DFT results

| compound | space group | system | functional | remark | result |
|---|---|---|---|---|---|
| VPd3 | P6_3/mmc, No. 194 | (0001) facet, film thickness 4.4 Å | PBEsol+SOC | doubtful | vacuum work function 5.13 eV |
| IrRh4Al5 | P4/mmm, No. 123 | neutral rhodium monovacancy (site 1 of 2), 40-atom host supercell, chemical potentials taken from the elemental phases | LDA | doubtful: it includes the strain energy of another functional's geometry | energy of formation 2.33 eV |
| Ni6In2BiSb | P-6m2, No. 187 | neutral antisite antimony on the indium sublattice, 30 atoms/cell | r2SCAN | - | avg. 1NN radial relaxation around the defect (+ outward, − inward) -0.069 Å; maximum change in position of a host atom 0.110 Å |
| LuCuAs2 | P4/nmm, No. 129 | copper-site gold, 1 in every 8 substituted | vdW-DF-cx | - | density of states N(E) averaged over approximately E_F ± 0.4 eV 0.243 states/eV per atom |
| CaTaIr | P4/nmm, No. 129 | - | PBEsol | - | density of states N(E) averaged over approximately E_F ± 0.2 eV 0.664 states/eV per atom |
| L10 FeNi | P4/mmm, No. 123 | (110) facet, film thickness 8.7 Å | mBEEF | - | vacuum work function 4.58 eV |
| Hf2NbC3 | P-3m1, No. 164 | (10-10) facet, film thickness 8.4 Å | vdW-DF3-opt2 | doubtful: the average over energy may be far from the value at the Fermi level itself, and can even change the other way | density of states N(E) averaged over approximately E_F ± 0.2 eV 0.341 states/eV per atom |
| RhAu8 | I4/mmm, No. 139 | - | PBEsol | - | formation enthalpy 0.06 eV atom⁻¹ |
| InGa2AsSb2 | P3m1 | Se substituting for Sb (next to 1 Ga and 3 In), 1 in 8 | r2SCAN | - | energy of substitution -0.62 eV |
| In4PAsSb2 | P3m1, No. 156 | (11-20) facet, film thickness 6.6 Å | r2SCAN+rVV10 | - | ionization potential 5.25 eV |
| TiNiCu2 | P2_1/m, No. 11 | - | LDA | - | density of states N(E) averaged over approximately E_F ± 0.2 eV 0.695 states/eV per atom |
| MgCu2GeSe4 | I-42m, No. 121 | (100) facet, film thickness 14.3 Å | PBEsol+D3 | doubtful: it includes the strain energy of another functional's geometry | surface energy 1.12 J/m^2 |